Computed values

crystal; symmetry; method; net magnetic moment [μB/atom]
Cs2PuCl6; #164; HSE06+SOC; 0.40